t-phase Hf0.5Zr0.5O2 (P42/nmc) with 18.8% Fe (cation-site basis) and 4.69% compensating O vacancies (O-site basis), stress-free, one quasi-random Hf13Zr13Fe6O61 cell by r²SCAN+rVV10 (remark: the tetragonal cell is distorted, and is tetragonal only on average) => Q_Bader(Fe), mean 1.86 e, Q_Bader(Hf), mean 2.73 e, Q_Bader(Zr), mean 2.68 e, Q_Bader(O), mean -1.34 e